Compound, Symmetry, Case, Functional, Result
BiSbTe4, #12, -, PET-MAD-S 1.6 (machine-learned potential), frequency of the highest optical mode at Γ in the computed cell 140.5 1/cm
Ga2Tl2SeTe3, #28, -, PET-OMat-S (machine-learned potential), frequency of the highest optical mode at Γ in the computed cell 236.0 1/cm; energy relative to the Fmm2 ordering 1.495 meV atom⁻¹
TiZrPb2O6, #127, -, SevenNet-0+D3(BJ) (machine-learned potential), frequency of the highest optical mode at Γ in the computed cell 781.5 1/cm; energy relative to the I4/m ordering 6.542 meV atom⁻¹
NiS, #216, -, PET-OMat-S (machine-learned potential), frequency of the highest optical mode at Γ in the computed cell 334.1 1/cm
GaYO3, #148, "R-3-ordered, unlike-pair fraction 43%", DFT-r2SCAN, frequency of the highest optical mode at Γ in the computed cell 674.7 1/cm; ΔE relative to the R32 ordered structure (71% unlike pairs) 38.84 meV atom⁻¹
PbO, #129, lattice parameters set to SnO values, DFT (LDA), frequency of the highest optical mode at Γ in the computed cell 507.2 1/cm
NbZrPbBaO6, #129, -, MACE-MPA-0 (machine-learned potential), frequency of the highest optical mode at Γ in the computed cell 661.8 1/cm; energy relative to the F-43m ordering 1.771 meV atom⁻¹
Bi2ZnMnNa2, #115, -, SevenNet-0 (machine-learned potential), frequency of the highest optical mode at Γ in the computed cell 156.8 1/cm